DFT results

| formula | symmetry | case | functional | remark | magnetic moment [Bohr magnetons per atom] | lab value |
|---|---|---|---|---|---|---|
| Ba₂RuFeO₆ | Fm-3m | +1.5% strain applied along the [111] axis | v2-sregTM | - | 0.77 | - |
| FeNi9Cu2 | P4/mmm | - | PBEsol | - | 0.61 | - |
| GdInS₂ | R-3m | - | r2SCAN | - | 1.75 | - |
| Pu₄BiSb₃ | Pm-3m | - | rVV10 | - | 2.52 | - |
| RePtS₃Se | P3m1 | at the lattice parameters of TaPtS₃Se | rVV10 | - | 0.15 | - |
| Mn₃Sn | Fm-3m | - | WC | not the ground state; doubtful | 0.25 | - |
| copper metavanadate | P-1 | -2.4% biaxial strain parallel to (001) | optB86b-vdW+U | - | 0.11 | - |
| copper thiochromite | I4₁/amd | -2% biaxial strain parallel to (001) | PBEsol | - | 0.72 | unstrained CuCr2S4 (spinel, Fd-3m): saturation moment per atom = 0.657 μB (4.5 K) |
| La₄Zr₃TiBi₂Sb₂ | C2 | - | HSE12s | - | 0.20 | - |
| MgFe2O3 | Immm | - | PBEsol | - | 1.33 | - |
| Co3PdNi2 | Amm2 | - | HSE06 | - | 1.29 | - |
| Ti₂Co₃Al | P4/mmm | - | vdW-DF-C09 | - | 0.25 | - |